DFT results

| Crystal | Space group | Theory | Result |
|---|---|---|---|
| cubic rubidium cadmium plutonium oxide Rb4CdPu3O12 | Im-3m | DFT (r2SCAN) | absolute local spin moment on Pu including SOC 1.83 μ_B; total spin magnetic moment with spin-orbit coupling 5.65 μB per formula unit |
| monoclinic barium calcium neptunium oxide Ba2CaNpO6 | P2_1/c | r2SCAN+U | absolute local spin moment on Np including SOC 0.98 μ_B |
| cubic intermetallic MnRhCuSn | F-43m | DFT (r2SCAN) | absolute local spin moment on Mn including SOC 3.97 μ_B; absolute local spin moment on Rh including SOC 0.15 μ_B; total spin magnetic moment with spin-orbit coupling 4.13 μB per formula unit |
| monoclinic bismuth titanium tungsten oxide BiTiWO6 | C2 | r2SCAN+U | absolute local spin moment on W including SOC 0.40 μ_B; total spin magnetic moment with spin-orbit coupling 0.94 μB per formula unit |
| tetragonal CeGdOs2P2O2 | P4mm | DFT (r2SCAN) | absolute local spin moment on Ce including SOC 0.64 μ_B; absolute local spin moment on Gd including SOC 6.82 μ_B; total spin magnetic moment with spin-orbit coupling 6.32 μB per formula unit |
| tetragonal La8SiBi5 | I-4 | r2SCAN+rVV10 | absolute local spin moment on La including SOC 0.20 μ_B; total spin magnetic moment with spin-orbit coupling 3.89 μB per formula unit |
| orthorhombic radium neptunium sulfide Ra2NpS4 | Pbam | r2SCAN+rVV10 | absolute local spin moment on Np including SOC 2.78 μ_B; total spin magnetic moment with spin-orbit coupling 2.87 μB per formula unit |
| orthorhombic PuClF2 | Cmcm | r2SCAN+U | absolute local spin moment on Pu including SOC 4.35 μ_B; total spin magnetic moment with spin-orbit coupling 4.86 μB per formula unit |
| orthorhombic strontium osmium oxide SrOsO4 | Pbcm | DFT (r2SCAN) | absolute local spin moment on Os including SOC 0.58 μ_B |
| orthorhombic lanthanum manganese antimonide LaMnSb3 | Pbcm | r2SCAN+rVV10 | absolute local spin moment on Mn including SOC 3.63 μ_B; total spin magnetic moment with spin-orbit coupling 3.21 μB per formula unit |
| rhombohedral intermetallic Hf4Co2IrCu | R-3m | DFT (r2SCAN) | absolute local spin moment on Hf including SOC 0.12 μ_B; absolute local spin moment on Co including SOC 1.55 μ_B; absolute local spin moment on Ir including SOC 0.18 μ_B; total spin magnetic moment with spin-orbit coupling 2.07 μB per formula unit |
| cubic Cs2PaCl6 (cesium hexachloroprotactinate(IV)) | Fm-3m | r2SCAN+rVV10 | absolute local spin moment on Pa including SOC 0.85 μ_B; total spin magnetic moment with spin-orbit coupling 0.94 μB per formula unit |
| K3NpTi2O8 | P-3m1 | r2SCAN+U | absolute local spin moment on Np including SOC 1.71 μ_B; total spin magnetic moment with spin-orbit coupling 1.90 μB per formula unit |
| trigonal lead chromium osmium oxide PbCrOsO6 | P312 | DFT (r2SCAN) | absolute local spin moment on Cr including SOC 2.08 μ_B; absolute local spin moment on Os including SOC 0.71 μ_B |
| orthorhombic tin tantalum vanadium oxide SnTaV2O8 | Cmmm | r2SCAN+U | absolute local spin moment on V including SOC 1.25 μ_B; total spin magnetic moment with spin-orbit coupling 3.00 μB per formula unit |
| Sr2ZnReO6 | I4/m | DFT (r2SCAN) | absolute local spin moment on Re including SOC 0.42 μ_B; total spin magnetic moment with spin-orbit coupling 0.95 μB per formula unit |